DFT results

Compound	Symmetry	Theory	Remark	Alloy formation enthalpy from the P21/m parent compounds CsAg2Cl2I and CsAg2Cl2Br [meV atom⁻¹]
Cs2Ag4Cl4IBr	Pm	DFT-PBE	doubtful: it includes the strain energy of another functional's geometry	1.015